According to PBE+U, RbCoHfF7 (Cmcm) has an a of 6.558 Å, a lattice parameter b of 10.95 Å and a c lattice constant of 8.277 Å.
According to DFT (LDA), tetragonal CuInGeS4 (I-4) ((001)-plane biaxial strain: +2.4%, cell clamped out of plane) has an electron effective mass m* of 0.18 mₑ.
According to DFT-r2SCAN, In2BN3 (P3m1) has a cell volume per atom of 12.4 A^3/atom.
According to PET-MAD-S 1.6 (machine-learned potential), orthorhombic CdMgSSe (Pmm2) has a cell volume per atom of 25.7 A^3/atom.
According to DFT (LDA), orthorhombic SnPbSi2Ge4 (Fmm2) has an electronic density of states near the Fermi level (within about 0.2 eV) of 0.025 states/eV per atom.
According to DFT-HSE06, orthorhombic Cu2InGaO4 (Pmma) has a computed direct band gap of 1.800 eV.
At the DFT (LDA) level, YCu2InO4 (C2/m) (on the lattice of ScCu2InO4) shows an electron effective mass m* of 0.54 mₑ.
At the DFT-PBEsol level, cubic CdNi2O4 (Fd-3m) ((110) biaxial strain, ε = -0.75%) shows a net magnetization of 0.28 Bohr magnetons per atom.